DFT results

PET-MAD-S 1.6 (machine-learned potential) predicts that BiNaKFr (space group #164) (remark: without LO-TO splitting) has a top optical phonon of 146 cm⁻¹.

PBEsol predicts that Ga₅RhU (space group #123) (remark: without LO-TO splitting) has a top optical phonon of 255 cm⁻¹.

PET-OMat-S (machine-learned potential) predicts that HfMn2Ni9 (space group P4/mmm) (remark: without LO-TO splitting) has a top optical phonon of 275 cm⁻¹.

AM05 predicts that Hf2MnIn (space group P4/mmm) (remark: without LO-TO splitting) has a top optical phonon of 194 cm⁻¹.